CH7N7O4 (space group Pc) (-3% biaxial strain in the (001) plane, other dimensions held) was studied in rVV10 (remark: doubtful), where its hole mass (harmonic mean over directions) equals 4.049 m_e.
Within r2SCAN+D3(BJ), Na2PdCl6 (space group R-3) (remark: doubtful) is found to have a hole mass (harmonic mean over directions) of 1.414 m_e.
Within r²SCAN, NiAs-type BaO (space group P63/mmc) (-1% biaxial strain in the (10-10) plane) (remark: doubtful: two programs disagree under PBEsol) is found to have a hole mass (harmonic mean over directions) of 0.879 m_e.
Within optB86b-vdW, C22H2F10O2S3 (space group P-1) (remark: doubtful) is found to have a hole mass (harmonic mean over directions) of 5.334 m_e.
Ga5P2AsSb2 (space group I-4m2) was studied in r²SCAN, where its hole mass (harmonic mean over directions) equals 0.128 m_e, its shear modulus (Hill average) equals 42.71 GPa, its Young's modulus (Hill average) equals 106.0 GPa, its elastic constant C11 equals 134.3 GPa and its elastic constant C12 equals 22.33 GPa.
CSe2 (space group P4_2/mnm) was studied in mTASK (remark: doubtful), where its hole mass (harmonic mean over directions) equals 1.303 m_e.
Within PBEsol+D3, Al4GaN5 (space group I-4) is found to have a hole mass (harmonic mean over directions) of 0.642 m_e.
FrAg2CuSe2 (space group C2/m) was studied in PBEsol, where its hole mass (harmonic mean over directions) equals 0.552 m_e, its shear modulus (Hill average) equals 7.84 GPa, its Young's modulus (Hill average) equals 19.95 GPa, its Poisson's ratio (Hill average) equals 0.272 and its longitudinal speed of sound in a polycrystal equals 2.095 km/s.